Computed values

Calculations on BaPbTi2O6 (Pmm2) with GGA-PBE (remark: doubtful) yield an average electron effective mass of 0.85 mₑ.
With r²SCAN, we obtain for Cd2 Ge1 O6 Sn1 (R3, #146) (+1% biaxial strain in the (0001) plane) an average electron effective mass of 0.16 mₑ.
With r²SCAN+D3(BJ), we obtain for ordered GaSe0.75S0.25 (P3m1, #156) (-4.5% biaxial strain in the (0001) plane, other dimensions held) an average electron effective mass of 0.47 mₑ.
Calculations on InGaAlN3 (Cm) (+2.4% biaxial strain in the (010) plane, other dimensions held) with revPBE yield an average electron effective mass of 0.14 mₑ.
Calculations on K4SbTaO6 (P3) with r²SCAN yield an average electron effective mass of 1.32 mₑ.
Calculations on Ge1 O5 W1 (I4mm, #107) with GGA-PBE (remark: doubtful) yield an average electron effective mass of 1.14 mₑ.
With GGA-PBE, we obtain for a 2D sheet of S1 Sb2 Te2 (-2.4% biaxial strain in its plane) an average electron effective mass of 0.15 mₑ.
Calculations on N8 Si3 Zr3 (R3, #146) with GGA-PBE yield an average electron effective mass of 0.96 mₑ.
With GGA-PBEsol, we obtain for KAsGeO (R3m) an average electron effective mass of 0.36 mₑ.
With PBE+D3(BJ), we obtain for Mg7 S1 Se6 (Imm2, #44) an average electron effective mass of 0.20 mₑ.
Calculations on B2 Ba1 S4 (Cc, #9) (+1.2% biaxial strain in the (100) plane) with RPBE yield an average electron effective mass of 1.21 mₑ.
Calculations on ordered Ga0.5Al1.5O3 (Cm, #8) (+3.6% shear strain between [100] and [010]) with GGA-PBEsol yield an average electron effective mass of 0.36 mₑ.